compound  functional  remark  formation energy relative to H2O(g), CH4(g) and H2(g) [eV]
Cu(111) with adsorbed OC(O)C(O)CC(O)O  rev-vdW-DF2  this method missed its lab check  8.80